* Ga3Al2P4Sb in Imm2, (010) surface, 5.9 Å film: HISS (remark: doubtful: it includes the strain energy of another functional's geometry) surface energy γ 0.95 J m⁻²
* intermetallic Rh2Cu5 in C2/c, (110)-oriented surface, film thickness 8.3 Å: PBEsol surface energy γ 2.18 J m⁻²
* V7Si (vanadium silicide) in I4/mmm, (100)-oriented surface, film thickness 4.2 Å: HSE06 (remark: doubtful: it includes the strain energy of another functional's geometry) surface energy γ 2.53 J m⁻²
* KLiMnCl6 (potassium lithium manganese chloride) in P312, (11-20)-oriented surface, film thickness 9.3 Å: r2SCAN (remark: doubtful: the cell's symmetry or starting geometry may have kept it from a lower structure) surface energy γ 0.31 J m⁻²
* intermetallic Y4RuPt3 in P4/mmm, (110)-oriented surface, film thickness 9.7 Å: PBEsol surface energy γ 1.32 J m⁻²
* KTaO3 in R-3, (11-20) surface, 8.1 Å film: HISS (remark: doubtful: it includes the strain energy of another functional's geometry) surface energy γ 0.62 J m⁻²
* YRh2As2 (yttrium rhodium arsenide) in P4/nmm, (100)-oriented surface, film thickness 4.2 Å: r2SCAN+SOC (remark: doubtful: it includes the strain energy of another functional's geometry) surface energy γ 1.06 J m⁻²
* TiVInC in P63mc, (11-20) surface, 4.6 Å film: r2SCAN surface energy γ 2.15 J m⁻²
* intermetallic TiPt2Zn2 in C2/m, (100)-oriented surface, film thickness 9.2 Å: SevenNet-l3i5 (machine-learned potential) surface energy γ 1.42 J m⁻²
* BaI4 (barium iodide) in P-1, (100)-oriented surface, film thickness 11.5 Å: r2SCAN+D3(BJ)-ATM (remark: doubtful: it includes the strain energy of another functional's geometry) surface energy γ 0.21 J m⁻²
* RhAsS in P213, (001) surface, 8.6 Å film: HSE06 surface energy γ 1.25 J m⁻²
* Cs2AgAuCl6 in I4/mmm, (100) surface, 10.8 Å film: r2SCAN surface energy γ 0.17 J m⁻²
* intermetallic Mn2AgAl3 in P4/mmm, (101)-oriented surface, film thickness 10.7 Å: r2SCAN surface energy γ 1.50 J m⁻²
* ScHfAg in Pnma, (001) surface, 12.1 Å film: WC (remark: doubtful: it includes the strain energy of another functional's geometry) surface energy γ 2.18 J m⁻²
* intermetallic Y3Co in Pnma, (100)-oriented surface, film thickness 6.9 Å: PBEsol surface energy γ 1.16 J m⁻²
* Sc7Ge2Te2 in Imm2, (010) surface, 20.6 Å film: PBEsol surface energy γ 1.55 J m⁻²
* Y3Cu2Zn4 in C2/m, (001) surface, 15.1 Å film: PET-MAD-S 1.6 (machine-learned potential) surface energy γ 1.04 J m⁻²
* AgAuCuSn in P21/m, (100) surface, 10.2 Å film: MS0 (remark: doubtful: it includes the strain energy of another functional's geometry) surface energy γ 0.67 J m⁻²
* intermetallic BaPd2Ga in R-3m, (10-10)-oriented surface, film thickness 7.6 Å: SOGGA (remark: doubtful: it includes the strain energy of another functional's geometry) surface energy γ 1.15 J m⁻²
* intermetallic In8Al in I4/mmm, (100)-oriented surface, film thickness 10.1 Å: PBEsol surface energy γ 0.49 J m⁻²
* Al2 Cu1 Mg1 Pd2 Y3 in Amm2, (110)-oriented surface, film thickness 3.8 Å: HSE06 (remark: doubtful: it includes the strain energy of another functional's geometry) surface energy γ 1.36 J m⁻²
* intermetallic Mg2YPd4Al in R-3m, (11-20)-oriented surface, film thickness 11.3 Å: PET-OMat-S (machine-learned potential) surface energy γ 0.97 J m⁻²
* intermetallic RhNi4 in I4/m, (110)-oriented surface, film thickness 4.0 Å: SevenNet-0 (machine-learned potential) surface energy γ 2.33 J m⁻²
* intermetallic TaCu2Al in P4mm, (110)-oriented surface, film thickness 6.0 Å: PBEsol surface energy γ 2.15 J m⁻²
* MgCN2 in I-42d, (110) surface, 15.8 Å film: HSE06 (remark: doubtful: the cells may differ in a second way, such as a distortion that only some of them made, so their differences needn't come from the stated change) surface energy γ 0.37 J m⁻²
* KNaZnSe2 (potassium sodium zinc selenide) in C2/c, (001)-oriented surface, film thickness 5.4 Å: HSE06 surface energy γ 0.26 J m⁻²
* intermetallic Ta3Mo4 in R-3m, (0001)-oriented surface, film thickness 19.5 Å: HISS (remark: doubtful: it includes the strain energy of another functional's geometry) surface energy γ 4.09 J m⁻²
* Ir1 P1 Te1 in Pmn2_1, (010)-oriented surface, film thickness 14.7 Å: SevenNet-l3i5 (machine-learned potential) surface energy γ 0.98 J m⁻²
* SrNiGa3 in I4mm, (100) surface, 4.3 Å film: PBEsol surface energy γ 1.05 J m⁻²
* Nb3VN4 (niobium vanadium nitride) in P3m1, (11-20)-oriented surface, film thickness 4.7 Å: r2SCAN surface energy γ 1.38 J m⁻²
* Y2ZnAl in Fm-3m, (110) surface, 5.0 Å film: SevenNet-0 (machine-learned potential) surface energy γ 0.83 J m⁻²
* Mg2Cr2O7 (magnesium chromium oxide) in C2/m, (110)-oriented surface, film thickness 14.8 Å: r2SCAN+rVV10 surface energy γ 0.77 J m⁻²